Calculated properties

Formula & Symmetry & Theory & n & Double refraction & measured \\
\hline
barium metaniobate & Pbam, #55 & r2SCANh, of the electrons alone, at long wavelengths & 2.145 & 0.241 & - \\
Ca4ZnO5 & I4, #79 & r2SCANh, of the electrons alone, at long wavelengths & 1.898 & 0.012 & - \\
Ba3Sc2Te2O12 & Pn-3m & r2SCAN, of the electrons alone, at long wavelengths & 2.011 & 0.000 & - \\
SrIn2P2 & P6_3/mmc, #194 & r2SCAN, of the electrons alone, at long wavelengths & 3.155 & 0.122 & - \\
stishovite (SiO2) & P42/mnm & r2SCAN, of the electrons alone, at long wavelengths & 1.805 & 0.046 & refractive index 1.812 (crystalline, 6-coordinated Si, at 589 nm, mean over crystal directions if anisotropic), size of the birefringence 0.027 (stishovite, at 589 nm) \\
LuWN3 & C2/c, #15 & r2SCAN, of the electrons alone, at long wavelengths & 2.629 & 0.237 & - \\
Ba2O(O2) & P4/nmm & r2SCAN, of the electrons alone, at long wavelengths & 1.925 & 0.108 & - \\
Ba2YAgO3Te & P-421m & r2SCAN, of the electrons alone, at long wavelengths & 2.297 & 0.068 & - \\